We ran PET-OMat-S (machine-learned potential) on Pb1 V1 [P2_13] and found that its frequency of the lowest Γ-point optical mode (negative values denote imaginary frequencies) is 14.94 cm-1.